First-principles data

| Compound | Symmetry | System | Functional | Remark | Result |
|---|---|---|---|---|---|
| bare CoSi2(111), ending in a Si-Co-Si trilayer | - | surface Si atom (bonded to 3 Co and 2 Si, and to N of the adsorbate; 0.1 Å above the adsorbate-free surface's top heavy atom) beside intact adsorbed Al(NMe2)3, coverage 0.91 per nm² | r2SCAN on r2SCAN+rVV10 geometries | - | Q_Bader of Si (ground state) 0.96 e; Q_Bader of Si (final state, incl. core-hole charge) 0.09 e |
| pristine (10-10) facet of β-phase Si3N4 | - | surface Si atom (bonded to 3 N, and to C of the adsorbate; 0.4 Å above the adsorbate-free surface's top heavy atom) beside intact adsorbed acetic acid, at a coverage of 0.76/nm² | r2SCAN on r2SCAN+rVV10 geometries | at best metastable, as a reacted form is lower; a bond of the surface opens | Q_Bader of Si (ground state) 2.96 e; Q_Bader of Si (final state, incl. core-hole charge) 2.56 e |
| AlN(0001) with 0.75 F per top-layer Al atom | - | Si atom (in C3H9Si; bonded to 3 C, and to F of the surface) of reacted SiMe3Cl (split into C3H9Si (on F) and Cl (on Al)), at a coverage of 1.00/nm² | r2SCAN on r2SCAN+rVV10 geometries | the slab has an unscreened polarization field; other products may be lower | Q_Bader of Si (ground state) 2.86 e; Q_Bader of Si (final state, incl. core-hole charge) 1.97 e; adsorbate Bader electron gain in the core-hole state (overstates charge transfer) 0.16 |
| fluorinated monoclinic HfO2(-111), with 18.3 F per nm² | - | Si atom (bonded to O and 3 C) of intact adsorbed SiMe3(OMe), coverage 0.76 per nm² | r2SCAN on r2SCAN+rVV10 geometries | the surface is metastable, as it has a lower form; a bond of the surface opens | Q_Bader of Si (ground state) 2.86 e; Q_Bader of Si (final state, incl. core-hole charge) 2.02 e; adsorbate Bader electron gain in the core-hole state (overstates charge transfer) 0.10 |
| Si(100)-2×1 surface saturated with H–Si–Si–NH2 dimers, all oriented the same way within a row | - | surface Si atom (bonded to H and 2 Si, and to C of the adsorbate; 1.6 Å below the adsorbate-free surface's top heavy atom) beside reacted C2H4 (inserted into a surface Si-Si bond), at a coverage of 0.85/nm² | r2SCAN on r2SCAN+rVV10 geometries | other products may be lower | Q_Bader of Si (ground state) 1.29 e; Q_Bader of Si (final state, incl. core-hole charge) 0.01 e |
| 4H-SiC | P63mc | Cl on C's site, 4H polytype, charge +1, on the C site with 4 Si at 1.88 to 1.90 Å, atom: Si with 3 C at 1.84 to 1.85 Å and 3 Si at 2.48 to 2.50 Å, 2.6 Å from the defect | r²SCAN | the ground state's spin is unsure | QTAIM atomic charge of Si in the ground state 1.96 e; shift in the QTAIM atomic charge of Si from its value in the defect-free crystal -0.78 e |
| H:Si0.5Ge0.5(100)-(2×1) with both atoms of every dimer singly H-terminated | - | Si atom (in C4H13N2Si; bonded to H and 2 N, and to Si of the surface) of the adsorbed product of the step Si-H* + SiH(NMe2)3 → Si-SiH(NMe2)2* + HNMe2, at a coverage of 0.82/nm² | r2SCAN on r2SCAN+rVV10 geometries | one random arrangement of the alloy; the product may have lower forms | Q_Bader of Si (ground state) 2.37 e; Q_Bader of Si (final state, incl. core-hole charge) 1.59 e; adsorbate Bader electron gain in the core-hole state (overstates charge transfer) 0.94 |
| Si atom occupying an Ta site in amorphous Ta40W35Si25 | - | sample mean, one value per site | r²SCAN | a learned potential made the glass | Si Bader charge -0.46 e; Bader atomic volume of Si 15.4 Å³; local magnetic moment of Si 0 μB; dNN of Si 2.49 Å |
| Si atom inserted into amorphous Ni55W45 | - | initial guess: largest voids, structure relaxed, mean across sites | r²SCAN | a learned potential made the glass | Bader charge of Si at rest 0.14 e; Bader volume of Si at rest 11.2 Å³; Si magnetic moment at the energy minimum 0 μB; equilibrium distance between Si and the closest atom 2.18 Å |